First-principles data

## monoclinic hafnium oxide in P2₁/c, No. 14, (La_Hf + Sn_Hf) complex
DFT (r2SCAN) results
binding energy (> 0 is attractive) for La_Hf⁰ + Sn_Hf⁰ ⇌ (La_Hf–Sn_Hf)⁰: 0.41 eV
binding energy (> 0 is attractive) for La_Hf⁻ + Sn_Hf⁰ ⇌ (La_Hf–Sn_Hf)⁻: 0.18 eV
binding energy (> 0 is attractive) for La_Hf⁻ + Sn_Hf²⁻ ⇌ (La_Hf–Sn_Hf)³⁻: -0.14 eV